Compound & Symmetry & Method & Remark & Result \\
\hline
Mg3TeO6 & R3 & r2SCAN & signs depend on the cell's orientation & electronic contribution to the electro-optic coefficient r33 0.59 pm/V; electronic contribution to the electro-optic coefficient r13 0.02 pm/V; electronic contribution to the electro-optic coefficient r11 0.43 pm/V; electronic contribution to the electro-optic coefficient r22 -0.38 pm/V; electronic contribution to the electro-optic coefficient r41 0.00 pm/V; electronic contribution to the electro-optic coefficient r51 0.02 pm/V \\
Al₂SbAs & No. 115 & r2SCAN and r2SCAN+rVV10 & signs depend on the cell's orientation & electronic contribution to the electro-optic coefficient r13 -1.84 pm/V; electronic contribution to the electro-optic coefficient r51 -1.80 pm/V \\